Calculations on Fe2Ni2O (Cmmm) with DFT (PBEsol) yield a density of states within about 0.2 eV of the Fermi level of 0.696 states/eV per atom, a spin polarisation near the Fermi level of -54.02 % and a largest spin moment on one atom of 2.903 μB. With DFT (PBE), we obtain for Ag$_{2}$CuIn$_{3}$Sn$_{2}$ (#6) ([010]–[100] shear strain: +0.75%) a density of states within about 0.2 eV of the Fermi level of 0.377 states/eV per atom, an energy relative to the unstrained cell of 0.013 meV/atom and a shear stress of 0.042 GPa. Calculations on Ta2N (P-31m) with DFT (PBE) yield a density of states within about 0.2 eV of the Fermi level of 0.341 states/eV per atom. Calculations on Se$_{2}$Te$_{4}$Ti$_{3}$ (#156) (ε_[11-20] = +4.5%, uniaxial) with r2SCAN+rVV10 yield a density of states within about 0.2 eV of the Fermi level of 0.372 states/eV per atom. Calculations on PtSe$_{4}$Ti (#10) (keeping the NbPtSe$_{4}$ lattice) with DFT-LDA (remark: doubtful) yield a density of states within about 0.2 eV of the Fermi level of 0.296 states/eV per atom. With PBE+D3(BJ), we obtain for SbNbP2I2 (P-6m2, no. 187) (lattice fixed to that of SbNbP2Br2) a density of states within about 0.2 eV of the Fermi level of 0.517 states/eV per atom. With r2SCAN meta-GGA, we obtain for CoCu$_{5}$Ni$_{4}$ (#187) (-2.25% equibiaxial strain in (0001)) (remark: doubtful) a density of states within about 0.2 eV of the Fermi level of 1.008 states/eV per atom. Calculations on MoTa (#65) with WC yield a density of states within about 0.2 eV of the Fermi level of 0.658 states/eV per atom and a mean Fermi velocity of 7.057 10⁵ m/s. With DFT (PBE), we obtain for CoPd (P-6m2) (on the lattice of CoCu) a density of states within about 0.2 eV of the Fermi level of 0.910 states/eV per atom, a mean Fermi velocity of 3.974 10⁵ m/s, a spin polarisation near the Fermi level of -64.04 % and a largest spin moment on one atom of 1.819 μB. As measured, unstrained CoPd (phase not stated) has an ordered moment of 1.97 μB (for Co, neutron diffraction). With DFT (PBEsol), we obtain for Fe$_{2}$NbZr (#38) a density of states within about 0.2 eV of the Fermi level of 1.251 states/eV per atom and a mean Fermi velocity of 2.355 10⁵ m/s. Calculations on SbSe$_{4}$V (#187) with r2SCAN meta-GGA yield a density of states within about 0.2 eV of the Fermi level of 0.321 states/eV per atom, a spin polarisation near the Fermi level of 23.69 % and a largest spin moment on one atom of 1.237 μB. With DFT (PBEsol), we obtain for a sheet of CuI2 a density of states within about 0.2 eV of the Fermi level of 0.762 states/eV per atom. With AM05, we obtain for AlTh (#63) (ε_[100] = +2.4%, uniaxial) a density of states within about 0.2 eV of the Fermi level of 0.991 states/eV per atom, a mean Fermi velocity of 3.579 10⁵ m/s, an energy relative to the unstrained cell of 2.427 meV/atom and a uniaxial stress, positive in tension of 1.453 GPa. With r2SCAN meta-GGA, we obtain for GeNiSi (#216) (+2% equibiaxial strain in (001)) a density of states within about 0.2 eV of the Fermi level of 0.306 states/eV per atom and a mean Fermi velocity of 7.647 10⁵ m/s. With DFT (PBEsol), we obtain for PbSiSn$_{2}$ (#11) a density of states within about 0.2 eV of the Fermi level of 0.112 states/eV per atom. Calculations on N$_{2}$OTi$_{2}$Zr (#107) with DFT (PBEsol) yield a density of states within about 0.2 eV of the Fermi level of 0.517 states/eV per atom, a shear modulus (Hill average) of 137.7 GPa, a Young's modulus (Hill average) of 349.9 GPa, an elastic constant C11 of 441.1 GPa, an elastic constant C12 of 224.7 GPa and an elastic constant C13 of 109.6 GPa. Calculations on α′-Ag$_{3}$In (#221) (at 5 GPa) with DFT-LDA (remark: doubtful) yield a density of states within about 0.2 eV of the Fermi level of 0.283 states/eV per atom. With DFT (PBEsol), we obtain for CoRh (#166) (ε_[1-100] = +2%, uniaxial) a density of states within about 0.2 eV of the Fermi level of 1.536 states/eV per atom, a mean Fermi velocity of 3.575 10⁵ m/s, a spin polarisation near the Fermi level of -17.92 %, a largest spin moment on one atom of 1.738 μB, an energy relative to the unstrained cell of 4.997 meV/atom and a uniaxial stress, positive in tension of 6.734 GPa. With RPBE, we obtain for LaCrO2S (P4/mmm) (on the lattice of LaTiO2S) a density of states within about 0.2 eV of the Fermi level of 0.446 states/eV per atom, a spin polarisation near the Fermi level of 91.19 % and a largest spin moment on one atom of 2.725 μB. With DFT (PBEsol), we obtain for a sheet of NbW2S6 (-1.2% uniaxial strain along a shortest lattice vector) a density of states within about 0.2 eV of the Fermi level of 0.381 states/eV per atom. Calculations on Hg3Sb2P4 (P-43m) with rVV10 (remark: doubtful) yield a density of states within about 0.2 eV of the Fermi level of 0.148 states/eV per atom. Calculations on InBNBi (Cm) with r2SCAN+rVV10 yield a density of states within about 0.2 eV of the Fermi level of 0.317 states/eV per atom and a mean Fermi velocity of 7.216 10⁵ m/s. With RPBE, we obtain for Ge$_{2}$LaMg$_{2}$ (#164) (keeping the LaAl$_{2}$Ge$_{2}$ lattice) a density of states within about 0.2 eV of the Fermi level of 0.509 states/eV per atom. Calculations on rhombohedral lanthanum cerium hydride LaCeH$_6$ (R-3m, no. 166) (+1.5% biaxial strain in the (11-20) plane) with DFT (PBE) (remark: doubtful) yield a density of states within about 0.2 eV of the Fermi level of 0.887 states/eV per atom.